DFT results

## hydroxylated α-cristobalite SiO$_{2}$(101) (single silanols, 4.9 OH/nm²), band of the rock of CH3 bonded to N (the highest in wavenumber of 3 such; 3 modes per cell) at the reacting site after the step O-H* + Mo(NMe2)4 → O-Mo(NMe2)3* + HNMe2, 1.6 nm² cell
rev-vdW-DF2 results
remark: such values missed their lab check in r2SCAN+rVV10; the product may have lower forms
intensity-weighted mean harmonic frequency: 1216 1/cm